| Crystal | Case | Functional | Remark | Result |
|---|---|---|---|---|
| α-cristobalite SiO2(101) with 4.9 single silanols per nm² | reaction Zn-O-H* + Ti(OMe)4 → Zn-O-Ti(OMe)3* + MeOH (next cycle's ligand exchange; following O-H* + ZnMe2 → O-ZnMe* + CH4 and then O-ZnMe* + H2O → O-Zn(OH)* + CH4; the grafted Zn is bonded to one O and one OH of the surface), 1.63 nm² cell | transition-state theory on r2SCAN+rVV10 | this method missed its lab check on barriers; the products lie above the transition state | log_10 k(100 °C) for barrier crossing by the adsorbed reactant (k in s⁻¹) 3.0; log_10 k(200 °C) for barrier crossing by the adsorbed reactant (k in s⁻¹) 5.0; log_10 k(300 °C) for barrier crossing by the adsorbed reactant (k in s⁻¹) 6.4; log_10 k(400 °C) for barrier crossing by the adsorbed reactant (k in s⁻¹) 7.3 |
| CuAu-type In0.5Ga0.5As | Sn_In-H_i associate, In and Ga in alternate (001) planes (the real alloy is mostly random), charge 0, Cs symmetry, local vibrational mode: the 3rd highest of 3, a bend or wag of H across its bond to Sn | PBEsol at r2SCAN's lattice | - | harmonic wavenumber for a supercell of 64 lattice sites with single-k-point sampling 607 cm^-1 |